Relaxed structures from a DFT study of these cases:
- a 2-atom Zn cluster on monolayer MoSe2
- a single Zn adatom on monolayer MoSe2
- a 3-atom Zn cluster on monolayer MoSe2
- a 4-atom Zn cluster on monolayer MoSe2
- a 5-atom Zn cluster on monolayer MoSe2
- a 6-atom Zn cluster on monolayer MoSe2

They can include metastable forms and reference structures, such as a clean host or a free molecule. Learned potentials proposed many of the starting structures, and made any amorphous part.

A slab (Mo16Se32Zn5), relaxed in r2SCAN+rVV10:
53
Lattice="13.2152 0 0 6.6076 11.4447 0 0 0 21.8" pbc="T T F"
Se 4.945 0.948 1.987
Se 8.269 0.939 1.995
Se 1.649 0.956 2
Se 11.562 0.95 1.994
Se 3.296 3.821 2.001
Se 6.6 3.83 1.995
Se 9.931 3.824 1.985
Se 13.221 3.815 2.004
Se 4.955 6.674 2.008
Se 8.255 6.679 1.993
Se 11.568 6.682 2.002
Se 14.873 6.679 2.019
Se 6.606 9.536 2.006
Se 9.91 9.534 1.999
Se 13.217 9.528 1.999
Se 16.517 9.538 2.009
Mo 4.943 2.86 3.646
Mo 8.271 2.867 3.623
Mo 9.905 5.729 3.647
Mo 13.207 11.434 3.645
Mo 13.21 0.002 3.655
Mo 1.654 2.86 3.662
Mo 11.565 2.852 3.653
Mo 3.312 5.715 3.671
Mo 6.612 5.734 3.663
Mo 13.212 5.721 3.661
Mo 8.259 8.579 3.657
Mo 11.564 8.587 3.661
Mo 14.864 8.595 3.67
Mo 18.168 8.582 3.661
Mo 9.902 11.439 3.652
Mo 16.532 11.442 3.664
Se 1.647 0.949 5.316
Se 4.954 0.952 5.3
Se 8.25 0.97 5.297
Se 11.562 0.959 5.327
Se 3.314 3.807 5.326
Se 6.618 3.8 5.293
Se 9.906 3.811 5.303
Se 13.213 3.813 5.316
Se 4.962 6.678 5.328
Se 8.266 6.671 5.325
Se 11.559 6.675 5.314
Se 14.865 6.676 5.32
Se 6.607 9.538 5.316
Se 9.907 9.536 5.316
Se 16.523 9.54 5.328
Se 13.213 9.55 5.325
Zn 6.5 1.747 7.74
Zn 9.398 2.148 7.816
Zn 8.012 4.451 7.872
Zn 5.493 4.128 8.056
Zn 14.88 11.341 8.096

A slab (Mo16Se32Zn5), relaxed in r2SCAN+rVV10:
53
Lattice="13.2152 0 0 6.6076 11.4447 0 0 0 21.8" pbc="T T F"
Se 1.654 0.934 1.986
Se 4.957 0.956 1.994
Se 8.261 0.958 2.005
Se 11.557 0.954 1.993
Se 3.316 3.816 1.992
Se 6.611 3.819 2.006
Se 9.91 3.818 2.008
Se 13.203 3.814 1.994
Se 4.965 6.679 1.997
Se 8.262 6.67 2.019
Se 11.555 6.677 2.003
Se 14.865 6.687 1.99
Se 6.608 9.53 2.002
Se 9.915 9.534 2.008
Se 13.212 9.54 2.001
Se 16.521 9.541 1.998
Mo 13.206 0 3.646
Mo 1.653 2.844 3.623
Mo 13.208 5.731 3.649
Mo 16.523 5.733 3.644
Mo 3.311 0.003 3.656
Mo 6.603 0.003 3.655
Mo 9.913 0.001 3.657
Mo 4.964 2.852 3.658
Mo 8.258 2.863 3.663
Mo 11.555 2.85 3.661
Mo 6.599 5.718 3.668
Mo 9.919 5.719 3.673
Mo 8.26 8.585 3.664
Mo 11.565 8.58 3.662
Mo 14.868 8.595 3.651
Mo 18.168 8.581 3.659
Se 1.654 0.96 5.305
Se 4.955 0.958 5.325
Se 8.257 0.953 5.316
Se 11.57 0.953 5.322
Se 3.291 3.816 5.295
Se 6.602 3.811 5.329
Se 9.913 3.808 5.329
Se 13.23 3.809 5.29
Se 4.945 6.674 5.322
Se 8.258 6.676 5.322
Se 11.575 6.671 5.33
Se 14.872 6.682 5.299
Se 6.605 9.54 5.313
Se 9.913 9.54 5.319
Se 13.216 9.545 5.316
Se 16.519 9.541 5.316
Zn 2.447 2.214 7.819
Zn 15.233 5.122 7.798
Zn 13.001 2.312 7.93
Zn 12.642 4.83 7.992
Zn 4.269 3.955 8.055

A slab (Mo16Se32Zn5), relaxed in r2SCAN+rVV10:
53
Lattice="13.2152 0 0 6.6076 11.4447 0 0 0 21.8" pbc="T T F"
Se 11.567 0.945 1.991
Se 1.652 0.958 2.004
Se 4.956 0.955 1.998
Se 8.257 0.954 1.995
Se 3.3 3.814 2.005
Se 6.605 3.82 2.002
Se 9.906 3.821 1.999
Se 13.225 3.81 1.985
Se 4.958 6.672 2.01
Se 8.26 6.676 2.012
Se 11.556 6.678 2
Se 14.876 6.677 1.994
Se 6.612 9.537 2.009
Se 9.907 9.537 2.001
Se 13.214 9.539 1.995
Se 16.523 9.535 1.999
Mo 11.567 2.855 3.634
Mo 13.22 5.722 3.636
Mo 3.307 0.001 3.653
Mo 6.608 -0.001 3.654
Mo 9.91 0.001 3.651
Mo 13.214 0.003 3.661
Mo 1.652 2.861 3.665
Mo 4.955 2.858 3.654
Mo 8.252 2.857 3.654
Mo 6.609 5.719 3.667
Mo 9.909 5.723 3.667
Mo 16.516 5.721 3.664
Mo 4.956 8.583 3.661
Mo 8.263 8.584 3.664
Mo 11.562 8.592 3.654
Mo 14.865 8.585 3.651
Se 1.652 0.951 5.324
Se 4.957 0.952 5.314
Se 8.259 0.95 5.31
Se 11.561 0.959 5.313
Se 3.306 3.815 5.327
Se 6.604 3.807 5.32
Se 9.913 3.799 5.312
Se 13.2 3.823 5.285
Se 4.954 6.677 5.322
Se 8.263 6.675 5.333
Se 11.576 6.684 5.315
Se 14.86 6.677 5.314
Se 6.606 9.539 5.32
Se 9.917 9.545 5.318
Se 13.217 9.54 5.311
Se 16.516 9.54 5.311
Zn 10.002 5.577 7.71
Zn 13.518 2.243 8.091
Zn 14.779 4.455 8.064
Zn 12.202 4.48 8.396
Zn 13.73 3.61 10.314

A slab (Mo16Se32Zn5), relaxed in r2SCAN+rVV10:
53
Lattice="13.2152 0 0 6.6076 11.4447 0 0 0 21.8" pbc="T T F"
Se 1.657 0.955 2.01
Se 4.949 0.953 1.998
Se 8.258 0.956 1.993
Se 11.568 0.953 1.998
Se 3.302 3.82 2.005
Se 6.608 3.817 1.996
Se 9.91 3.816 1.994
Se 13.22 3.808 1.997
Se 4.951 6.673 2.005
Se 8.257 6.68 2.005
Se 11.561 6.679 2.003
Se 14.876 6.668 1.987
Se 6.612 9.534 2.009
Se 9.911 9.536 2.012
Se 13.206 9.54 1.997
Se 16.529 9.539 1.989
Mo 9.909 0.001 3.649
Mo 4.96 2.861 3.649
Mo 11.559 2.861 3.65
Mo 13.221 5.717 3.643
Mo 14.872 8.585 3.63
Mo 0 -0.001 3.661
Mo 3.308 0 3.665
Mo 6.605 0.009 3.651
Mo 8.259 2.861 3.652
Mo 14.866 2.864 3.665
Mo 3.303 5.722 3.668
Mo 6.605 5.719 3.657
Mo 9.905 5.717 3.655
Mo 8.26 8.581 3.668
Mo 11.562 8.585 3.667
Mo 18.168 8.583 3.66
Se 1.65 0.953 5.322
Se 4.962 0.961 5.317
Se 8.261 0.956 5.307
Se 11.558 0.954 5.31
Se 3.309 3.81 5.325
Se 6.609 3.812 5.313
Se 9.909 3.81 5.311
Se 13.212 3.819 5.319
Se 4.957 6.678 5.327
Se 8.256 6.668 5.32
Se 11.563 6.661 5.316
Se 14.857 6.694 5.288
Se 6.604 9.538 5.321
Se 9.917 9.536 5.333
Se 13.229 9.546 5.312
Se 16.512 9.539 5.309
Zn 11.701 8.455 7.712
Zn 14.79 4.817 7.933
Zn 16.341 6.811 8.195
Zn 13.78 7.169 8.412
Zn 15.054 5.895 10.276

A slab (Mo16Se32Zn5), relaxed in r2SCAN+rVV10:
53
Lattice="13.2152 0 0 6.6076 11.4447 0 0 0 21.8" pbc="T T F"
Se 1.651 0.954 1.998
Se 4.958 0.956 2.01
Se 8.256 0.95 2.002
Se 11.561 0.953 1.997
Se 3.307 3.812 2.004
Se 6.605 3.811 2.002
Se 9.913 3.814 1.996
Se 13.217 3.815 2
Se 4.95 6.675 1.99
Se 8.264 6.679 1.99
Se 11.567 6.678 2.002
Se 14.868 6.677 2.006
Se 6.609 9.538 1.994
Se 9.912 9.535 2.001
Se 13.218 9.541 2.013
Se 16.513 9.539 1.998
Mo 6.612 5.73 3.641
Mo 18.168 8.588 3.646
Mo 6.61 0.003 3.671
Mo 9.911 0 3.655
Mo 13.212 0 3.652
Mo 1.65 2.86 3.656
Mo 4.954 2.863 3.669
Mo 8.265 2.857 3.652
Mo 11.564 2.86 3.654
Mo 3.302 5.718 3.658
Mo 9.911 5.722 3.652
Mo 13.214 5.719 3.658
Mo 8.257 8.581 3.655
Mo 11.562 8.584 3.661
Mo 14.871 8.583 3.666
Mo 9.905 11.44 3.654
Se 4.948 0.949 5.318
Se 1.646 0.952 5.312
Se 8.266 0.958 5.323
Se 11.564 0.955 5.312
Se 3.299 3.815 5.326
Se 6.619 3.831 5.31
Se 9.915 3.815 5.31
Se 13.213 3.811 5.314
Se 4.963 6.681 5.29
Se 8.259 6.676 5.314
Se 11.561 6.674 5.314
Se 14.868 6.672 5.324
Se 6.605 9.536 5.313
Se 9.906 9.534 5.316
Se 13.216 9.535 5.323
Se 16.525 9.54 5.318
Zn 5.995 2.126 7.985
Zn 5.295 4.598 8.133
Zn 16.727 6.509 8.214
Zn 6.01 7.091 8.307
Zn 4.895 5.858 10.385

A slab (Mo16Se32Zn5), relaxed in r2SCAN+rVV10:
53
Lattice="13.2152 0 0 6.6076 11.4447 0 0 0 21.8" pbc="T T F"
Se 1.651 0.951 2.003
Se 4.956 0.954 2.004
Se 8.259 0.952 2.001
Se 11.563 0.952 2
Se 3.305 3.811 2
Se 6.609 3.815 2.001
Se 9.911 3.815 1.999
Se 13.213 3.812 1.994
Se 4.959 6.678 1.996
Se 8.262 6.679 2
Se 11.562 6.679 2.001
Se 14.868 6.676 1.991
Se 6.607 9.536 2.005
Se 9.914 9.539 2.007
Se 13.213 9.542 2.001
Se 16.522 9.538 1.999
Mo 3.309 5.725 3.648
Mo 13.213 5.718 3.649
Mo 14.867 8.588 3.649
Mo 3.302 0.003 3.662
Mo 6.608 0.003 3.661
Mo 9.911 0 3.656
Mo 4.96 2.858 3.657
Mo 8.262 2.858 3.655
Mo 11.561 2.86 3.654
Mo 14.859 2.859 3.655
Mo 6.607 5.726 3.651
Mo 9.911 5.721 3.657
Mo 4.954 8.581 3.66
Mo 8.26 8.584 3.661
Mo 11.566 8.584 3.662
Mo 19.82 11.443 3.66
Se 1.647 0.953 5.318
Se 4.956 0.957 5.324
Se 8.264 0.954 5.317
Se 11.561 0.955 5.314
Se 3.295 3.817 5.308
Se 6.612 3.818 5.313
Se 9.913 3.814 5.314
Se 13.211 3.816 5.316
Se 4.956 6.674 5.321
Se 8.261 6.675 5.314
Se 11.568 6.672 5.318
Se 14.869 6.677 5.288
Se 6.606 9.536 5.317
Se 9.912 9.538 5.318
Se 13.22 9.538 5.319
Se 16.516 9.536 5.317
Zn 5.034 3.315 7.949
Zn 3.19 5.087 8.231
Zn 13.898 5.772 8.273
Zn 15.674 7.593 8.321
Zn 15.397 6.05 10.425

A slab (Mo16Se32Zn5), relaxed in r2SCAN+rVV10:
53
Lattice="13.2152 0 0 6.6076 11.4447 0 0 0 21.8" pbc="T T F"
Se 1.651 0.949 2.004
Se 4.954 0.947 2.003
Se 8.256 0.956 1.998
Se 11.567 0.957 1.999
Se 3.303 3.795 1.985
Se 6.612 3.816 1.991
Se 9.913 3.821 2.006
Se 13.212 3.815 1.993
Se 4.968 6.676 1.991
Se 8.262 6.679 2.009
Se 11.561 6.679 2.008
Se 14.856 6.676 1.991
Se 6.619 9.542 1.998
Se 9.911 9.531 2.018
Se 13.203 9.541 1.997
Se 16.518 9.546 1.986
Mo 4.964 2.862 3.649
Mo 3.304 5.707 3.625
Mo 4.962 8.595 3.642
Mo 14.859 8.595 3.642
Mo -0.002 -0.001 3.662
Mo 3.304 0.001 3.665
Mo 6.609 -0.001 3.66
Mo 9.911 0.007 3.65
Mo 8.256 2.864 3.656
Mo 11.568 2.863 3.657
Mo 14.86 2.863 3.653
Mo 6.614 5.712 3.66
Mo 9.912 5.726 3.667
Mo 13.209 5.713 3.659
Mo 8.252 8.581 3.672
Mo 11.571 8.581 3.671
Se 1.65 0.958 5.319
Se 4.958 0.958 5.317
Se 8.26 0.957 5.315
Se 11.561 0.957 5.316
Se 3.306 3.823 5.31
Se 6.601 3.815 5.324
Se 9.911 3.812 5.317
Se 13.223 3.817 5.324
Se 4.94 6.675 5.293
Se 8.253 6.671 5.331
Se 11.57 6.671 5.331
Se 14.883 6.676 5.293
Se 6.594 9.533 5.326
Se 9.912 9.537 5.326
Se 13.226 9.535 5.326
Se 16.518 9.535 5.3
Zn 15.161 5.139 7.819
Zn 4.64 5.196 7.84
Zn 16.512 7.779 7.774
Zn 5.841 7.42 8.054
Zn 13.975 7.366 8.056

A slab (Mo16Se32Zn5), relaxed in r2SCAN+rVV10:
53
Lattice="13.2152 0 0 6.6076 11.4447 0 0 0 21.8" pbc="T T F"
Se 1.65 0.95 1.999
Se 4.96 0.944 1.996
Se 8.259 0.948 2.007
Se 11.558 0.952 2.009
Se 3.297 3.813 1.988
Se 6.611 3.807 1.99
Se 9.914 3.812 1.993
Se 13.21 3.817 2.001
Se 4.95 6.683 1.991
Se 8.276 6.685 1.983
Se 11.568 6.678 2.005
Se 14.859 6.683 2
Se 6.606 9.543 1.991
Se 9.919 9.54 2.002
Se 13.22 9.539 2.018
Se 16.513 9.539 2.008
Mo 4.95 2.85 3.644
Mo 6.621 5.729 3.625
Mo 16.507 5.724 3.647
Mo 8.256 8.591 3.647
Mo 3.306 0.003 3.659
Mo 6.606 0.008 3.67
Mo 8.27 2.86 3.656
Mo 11.559 2.864 3.659
Mo 14.861 2.856 3.65
Mo 9.912 5.714 3.653
Mo 13.218 5.722 3.663
Mo 4.96 8.593 3.655
Mo 11.562 8.582 3.666
Mo 14.873 8.578 3.672
Mo 6.607 11.441 3.658
Mo 16.515 11.443 3.668
Se 1.65 0.953 5.315
Se 4.952 0.966 5.325
Se 8.258 0.964 5.329
Se 11.565 0.955 5.318
Se 3.306 3.813 5.3
Se 6.6 3.828 5.299
Se 9.904 3.817 5.324
Se 13.213 3.811 5.316
Se 4.965 6.666 5.293
Se 8.255 6.671 5.305
Se 11.56 6.671 5.319
Se 14.876 6.668 5.328
Se 6.609 9.527 5.322
Se 9.906 9.539 5.315
Se 13.216 9.538 5.325
Se 16.529 9.533 5.33
Zn 4.834 4.442 7.774
Zn 7.664 5.192 7.808
Zn 6.257 7.459 7.905
Zn 17.017 6.823 8.035
Zn 6.81 2.828 8.086

A slab (Mo16Se32Zn5), relaxed in r2SCAN+rVV10:
53
Lattice="13.2152 0 0 6.6076 11.4447 0 0 0 21.8" pbc="T T F"
Se 11.568 0.946 1.99
Se 1.651 0.954 2.003
Se 4.952 0.955 1.997
Se 8.258 0.955 1.993
Se 3.303 3.816 2.003
Se 6.604 3.818 2.001
Se 9.907 3.819 1.999
Se 13.221 3.812 1.983
Se 4.958 6.674 2.009
Se 8.262 6.675 2.01
Se 11.558 6.677 2
Se 14.875 6.676 1.992
Se 6.611 9.536 2.009
Se 9.908 9.54 2.002
Se 13.213 9.538 1.993
Se 16.524 9.534 1.997
Mo 9.909 0 3.649
Mo 11.568 2.855 3.635
Mo 13.222 5.721 3.639
Mo 14.866 8.586 3.649
Mo 3.305 0.003 3.658
Mo 6.607 0.001 3.651
Mo 13.214 0.002 3.663
Mo 1.652 2.862 3.661
Mo 4.955 2.859 3.656
Mo 8.253 2.859 3.654
Mo 6.609 5.719 3.666
Mo 9.912 5.722 3.667
Mo 16.517 5.722 3.663
Mo 4.956 8.583 3.663
Mo 8.264 8.584 3.665
Mo 11.562 8.591 3.654
Se 8.258 0.949 5.309
Se 1.65 0.956 5.325
Se 4.96 0.952 5.315
Se 11.557 0.957 5.313
Se 3.302 3.815 5.324
Se 6.605 3.807 5.321
Se 9.912 3.799 5.314
Se 13.202 3.82 5.287
Se 4.954 6.676 5.323
Se 8.265 6.673 5.332
Se 11.578 6.683 5.316
Se 14.861 6.679 5.315
Se 6.607 9.538 5.322
Se 9.917 9.543 5.321
Se 13.218 9.541 5.31
Se 16.514 9.54 5.312
Zn 10.046 5.604 7.707
Zn 13.542 2.227 8.129
Zn 14.792 4.449 8.096
Zn 12.209 4.452 8.46
Zn 13.773 3.593 10.348

A slab (Mo16Se32Zn5), relaxed in r2SCAN+rVV10:
53
Lattice="13.2152 0 0 6.6076 11.4447 0 0 0 21.8" pbc="T T F"
Se 1.655 0.954 2.01
Se 4.951 0.956 2
Se 8.257 0.954 1.992
Se 11.568 0.951 1.996
Se 3.302 3.814 2.003
Se 6.604 3.817 1.997
Se 9.909 3.817 1.993
Se 13.219 3.809 1.996
Se 4.956 6.676 2.003
Se 8.256 6.677 2.003
Se 11.561 6.678 2.003
Se 14.87 6.671 1.984
Se 6.612 9.536 2.007
Se 9.914 9.536 2.011
Se 13.207 9.538 1.997
Se 16.528 9.538 1.987
Mo 9.91 0.001 3.649
Mo 11.558 2.86 3.648
Mo 13.222 5.718 3.644
Mo 14.874 8.585 3.632
Mo 0 0.001 3.663
Mo 3.309 0.001 3.666
Mo 6.605 0.007 3.652
Mo 4.957 2.862 3.655
Mo 8.258 2.861 3.651
Mo 14.867 2.864 3.666
Mo 3.304 5.723 3.66
Mo 6.605 5.72 3.659
Mo 9.905 5.718 3.656
Mo 8.261 8.58 3.665
Mo 11.564 8.584 3.668
Mo 18.169 8.584 3.659
Se 1.652 0.954 5.324
Se 4.962 0.959 5.32
Se 8.261 0.956 5.308
Se 11.557 0.955 5.311
Se 3.305 3.818 5.325
Se 6.61 3.812 5.315
Se 9.908 3.809 5.311
Se 13.209 3.816 5.317
Se 4.952 6.678 5.324
Se 8.256 6.669 5.322
Se 11.563 6.661 5.318
Se 14.861 6.69 5.29
Se 6.606 9.537 5.321
Se 9.916 9.534 5.333
Se 13.231 9.544 5.313
Se 16.513 9.54 5.311
Zn 11.736 8.482 7.709
Zn 14.781 4.772 7.957
Zn 16.336 6.771 8.239
Zn 13.762 7.116 8.474
Zn 15.059 5.829 10.312

A slab (Mo16Se32Zn5), relaxed in PBEsol:
53
Lattice="13.0708 0 0 6.5354 11.3196 0 0 0 21.5617" pbc="T T F"
Se 3.268 3.749 1.935
Se 6.539 3.772 1.945
Se 13.067 3.771 1.944
Se 4.915 6.604 1.942
Se 14.691 6.605 1.942
Se 6.55 9.437 1.949
Se 16.339 9.444 1.935
Se 1.635 0.936 1.96
Se 4.903 0.936 1.96
Se 8.165 0.948 1.956
Se 11.441 0.947 1.955
Se 9.802 3.78 1.966
Se 8.175 6.607 1.962
Se 11.431 6.608 1.962
Se 9.803 9.427 1.976
Se 13.058 9.437 1.95
Mo 3.268 0.001 3.628
Mo 9.803 0.007 3.61
Mo 4.909 2.833 3.612
Mo 8.161 2.833 3.62
Mo 11.444 2.833 3.619
Mo 14.697 2.833 3.612
Mo 3.267 5.642 3.578
Mo 6.542 5.649 3.616
Mo 13.063 5.65 3.615
Mo 9.803 5.666 3.63
Mo 8.16 8.486 3.633
Mo 11.447 8.486 3.634
Mo 14.7 8.502 3.6
Mo 17.978 8.503 3.599
Mo 6.533 11.316 3.622
Mo 13.073 11.315 3.623
Se 4.883 6.603 5.249
Se 1.63 0.948 5.282
Se 4.906 0.949 5.283
Se 8.172 0.947 5.282
Se 11.436 0.947 5.281
Se 3.267 3.785 5.277
Se 6.522 3.78 5.295
Se 9.803 3.77 5.283
Se 13.083 3.78 5.294
Se 8.157 6.598 5.3
Se 11.449 6.598 5.3
Se 14.722 6.602 5.25
Se 6.519 9.425 5.295
Se 9.803 9.431 5.29
Se 13.088 9.424 5.295
Se 16.34 9.428 5.265
Zn 4.608 5.091 7.719
Zn 14.984 5.06 7.709
Zn 16.341 7.665 7.66
Zn 5.823 7.312 7.923
Zn 13.793 7.291 7.934

A slab (Mo16Se32Zn5), relaxed in rev-vdW-DF2:
53
Lattice="13.2148 0 0 6.6074 11.4444 0 0 0 21.7994" pbc="T T F"
Se 1.654 0.949 1.987
Se 4.953 0.949 1.987
Se 8.255 0.956 1.981
Se 11.566 0.956 1.98
Se 3.304 3.804 1.975
Se 6.609 3.813 1.976
Se 9.911 3.82 1.986
Se 13.213 3.814 1.977
Se 4.96 6.678 1.983
Se 8.263 6.68 1.989
Se 11.56 6.68 1.989
Se 14.862 6.677 1.983
Se 6.614 9.537 1.985
Se 9.911 9.533 2
Se 13.208 9.537 1.985
Se 16.518 9.54 1.976
Mo 9.911 0.006 3.647
Mo 3.304 5.712 3.643
Mo -0.001 -0.001 3.658
Mo 3.304 0.001 3.665
Mo 6.608 -0.001 3.658
Mo 4.962 2.862 3.653
Mo 8.257 2.862 3.654
Mo 11.566 2.862 3.653
Mo 14.861 2.862 3.652
Mo 6.613 5.715 3.655
Mo 9.911 5.725 3.662
Mo 13.21 5.716 3.656
Mo 4.959 8.591 3.653
Mo 8.253 8.581 3.669
Mo 11.568 8.581 3.67
Mo 14.863 8.591 3.653
Se 1.648 0.958 5.333
Se 4.959 0.957 5.333
Se 8.261 0.956 5.328
Se 11.561 0.956 5.328
Se 3.303 3.816 5.323
Se 6.605 3.816 5.333
Se 9.912 3.812 5.328
Se 13.217 3.815 5.332
Se 4.948 6.673 5.317
Se 8.254 6.669 5.34
Se 11.568 6.67 5.34
Se 14.874 6.674 5.318
Se 6.6 9.538 5.338
Se 9.911 9.536 5.34
Se 13.222 9.538 5.338
Se 16.518 9.543 5.319
Zn 16.537 7.739 7.934
Zn 4.736 5.023 8.011
Zn 15.076 5.014 8.012
Zn 6.017 7.379 8.236
Zn 13.838 7.394 8.247

A slab (Mo16Se32Zn5), relaxed in PBEsol:
53
Lattice="13.0708 0 0 6.5354 11.3196 0 0 0 21.5617" pbc="T T F"
Se 8.167 0.944 1.939
Se 11.444 0.941 1.946
Se 6.531 3.778 1.947
Se 9.803 3.777 1.942
Se 14.71 6.595 1.949
Se 16.349 9.43 1.941
Se 1.64 0.947 1.965
Se 4.892 0.944 1.95
Se 3.263 3.778 1.962
Se 13.079 3.77 1.953
Se 4.896 6.601 1.961
Se 8.165 6.607 1.958
Se 11.438 6.607 1.962
Se 6.54 9.429 1.962
Se 9.807 9.43 1.966
Se 13.061 9.432 1.951
Mo 0 0 3.619
Mo 6.533 0.009 3.605
Mo 9.801 0 3.602
Mo 4.904 2.831 3.611
Mo 8.169 2.83 3.602
Mo 11.432 2.829 3.604
Mo 14.705 2.833 3.63
Mo 6.532 5.657 3.618
Mo 9.796 5.655 3.614
Mo 13.077 5.655 3.613
Mo 16.337 5.66 3.632
Mo 8.172 8.486 3.626
Mo 11.438 8.49 3.632
Mo 14.711 8.492 3.593
Mo 17.97 8.489 3.621
Mo 9.808 11.318 3.625
Se 1.633 0.94 5.287
Se 8.172 0.947 5.265
Se 11.428 0.944 5.271
Se 4.91 0.951 5.282
Se 3.272 3.77 5.298
Se 6.541 3.767 5.275
Se 9.797 3.765 5.271
Se 13.062 3.772 5.287
Se 4.901 6.606 5.297
Se 8.165 6.594 5.284
Se 11.434 6.587 5.289
Se 14.696 6.624 5.271
Se 6.534 9.435 5.283
Se 9.81 9.43 5.304
Se 13.088 9.446 5.279
Se 16.333 9.44 5.274
Zn 11.611 8.438 7.559
Zn 14.639 4.665 7.74
Zn 16.207 6.67 8.038
Zn 13.614 7.002 8.326
Zn 14.96 5.68 10.112

A slab (Mo16Se32Zn5), relaxed in rev-vdW-DF2:
53
Lattice="13.2148 0 0 6.6074 11.4444 0 0 0 21.7994" pbc="T T F"
Se 1.654 0.957 1.989
Se 4.953 0.951 1.982
Se 8.257 0.953 1.98
Se 11.565 0.951 1.981
Se 3.301 3.818 1.987
Se 6.608 3.815 1.978
Se 9.91 3.817 1.98
Se 13.217 3.813 1.982
Se 4.952 6.675 1.986
Se 8.26 6.678 1.984
Se 11.563 6.68 1.99
Se 14.871 6.671 1.981
Se 6.609 9.536 1.987
Se 9.913 9.536 1.992
Se 13.209 9.536 1.986
Se 16.523 9.537 1.977
Mo 4.959 2.86 3.649
Mo 11.559 2.86 3.65
Mo 14.871 8.584 3.644
Mo 0 0.001 3.659
Mo 3.305 0.003 3.66
Mo 6.606 0.003 3.655
Mo 9.91 -0.001 3.652
Mo 8.259 2.861 3.653
Mo 14.866 2.864 3.663
Mo 3.305 5.722 3.664
Mo 6.608 5.72 3.653
Mo 9.908 5.72 3.657
Mo 13.218 5.72 3.653
Mo 8.258 8.581 3.66
Mo 11.563 8.584 3.67
Mo 18.169 8.584 3.658
Se 1.651 0.954 5.336
Se 4.959 0.959 5.331
Se 8.261 0.955 5.326
Se 11.559 0.954 5.327
Se 3.311 3.81 5.332
Se 6.608 3.813 5.327
Se 9.909 3.812 5.327
Se 13.206 3.814 5.329
Se 4.961 6.677 5.332
Se 8.257 6.671 5.332
Se 11.563 6.667 5.336
Se 14.862 6.686 5.322
Se 6.605 9.538 5.332
Se 9.907 9.54 5.336
Se 13.226 9.541 5.332
Se 16.515 9.539 5.328
Zn 11.636 8.593 8.035
Zn 14.895 4.598 8.152
Zn 16.512 6.711 8.425
Zn 13.815 7.041 8.578
Zn 15.122 5.772 10.595

A slab (Mo16Se32Zn6), relaxed in r2SCAN+rVV10:
54
Lattice="13.2152 0 0 6.6076 11.4447 0 0 0 21.8" pbc="T T F"
Se 1.644 0.96 2.007
Se 4.956 0.963 1.991
Se 8.27 0.959 2.005
Se 11.564 0.954 2.023
Se 3.303 3.814 2.011
Se 6.609 3.813 2.009
Se 9.913 3.805 2.007
Se 13.216 3.805 2.007
Se 4.955 6.678 2.009
Se 8.251 6.671 1.99
Se 11.563 6.657 1.979
Se 14.875 6.672 1.991
Se 6.6 9.543 2.006
Se 9.894 9.547 1.979
Se 13.232 9.547 1.978
Se 16.528 9.544 2.005
Mo 3.306 0.008 3.647
Mo 6.605 0.009 3.646
Mo 9.902 5.721 3.648
Mo 13.223 5.72 3.647
Mo 8.253 8.576 3.648
Mo 11.562 8.583 3.601
Mo 14.873 8.577 3.646
Mo 1.65 2.86 3.669
Mo 4.955 2.859 3.662
Mo 8.26 2.86 3.667
Mo 11.563 2.867 3.673
Mo 6.607 5.722 3.66
Mo 16.517 5.723 3.662
Mo 4.955 8.584 3.667
Mo 6.613 11.442 3.673
Mo 16.514 11.442 3.672
Se 1.665 0.947 5.325
Se 4.957 0.942 5.317
Se 8.248 0.948 5.325
Se 11.563 0.954 5.329
Se 3.307 3.817 5.323
Se 6.606 3.816 5.321
Se 9.911 3.828 5.325
Se 13.216 3.829 5.325
Se 4.956 6.674 5.32
Se 8.268 6.681 5.316
Se 11.562 6.702 5.289
Se 14.857 6.684 5.317
Se 6.619 9.53 5.325
Se 9.933 9.523 5.288
Se 13.195 9.526 5.283
Se 16.508 9.53 5.325
Zn 10.133 7.758 7.797
Zn 12.996 7.772 7.83
Zn 11.571 10.225 7.832
Zn 11.577 5.713 8.145
Zn 9.079 10.027 8.144
Zn 14.075 10.039 8.094

A slab (Mo16Se32Zn6), relaxed in r2SCAN+rVV10:
54
Lattice="13.2152 0 0 6.6076 11.4447 0 0 0 21.8" pbc="T T F"
Se 1.652 0.955 2.003
Se 4.957 0.955 2.004
Se 8.259 0.954 2.013
Se 11.566 0.954 2.012
Se 3.304 3.815 2.007
Se 6.608 3.813 2.002
Se 9.912 3.799 1.992
Se 13.216 3.815 2.002
Se 4.954 6.677 2.003
Se 8.246 6.669 1.985
Se 11.577 6.669 1.986
Se 14.868 6.677 2.004
Se 6.594 9.546 1.993
Se 13.229 9.545 1.994
Se 16.52 9.536 2.013
Se 9.911 9.554 1.987
Mo 9.91 5.707 3.628
Mo 8.246 8.59 3.629
Mo 11.574 8.59 3.63
Mo 3.303 0.013 3.659
Mo 9.911 -0.001 3.665
Mo 1.651 2.861 3.66
Mo 4.955 2.862 3.661
Mo 8.26 2.867 3.663
Mo 11.562 2.867 3.663
Mo 3.303 5.722 3.661
Mo 6.595 5.715 3.657
Mo 13.225 5.715 3.659
Mo 4.961 8.58 3.663
Mo 14.862 8.58 3.663
Mo 6.613 11.441 3.663
Mo 13.209 11.442 3.663
Se 1.654 0.956 5.324
Se 4.954 0.957 5.327
Se 8.259 0.955 5.32
Se 11.563 0.954 5.321
Se 3.304 3.815 5.322
Se 6.606 3.817 5.326
Se 9.912 3.831 5.319
Se 13.217 3.816 5.324
Se 4.956 6.673 5.326
Se 8.267 6.68 5.282
Se 11.553 6.681 5.287
Se 14.868 6.673 5.327
Se 6.622 9.529 5.319
Se 9.912 9.527 5.287
Se 13.202 9.53 5.317
Se 16.52 9.536 5.321
Zn 9.905 5.983 7.926
Zn 8.477 8.451 7.926
Zn 11.344 8.458 7.888
Zn 7.353 6.154 8.137
Zn 12.45 6.16 8.174
Zn 9.905 10.564 8.173
